First-principles data

DFT (PBE) gives MgCuMn₄O₈ [F4̄3m, #216] (remark: doubtful: it includes the strain energy of another functional's geometry) an E_form of -1.79 eV/atom.
PET-OMat-S (machine-learned potential) gives BaSrZr₂O₆ [P4/mmm, #123] an atomic volume of 14.9 Å³/atom.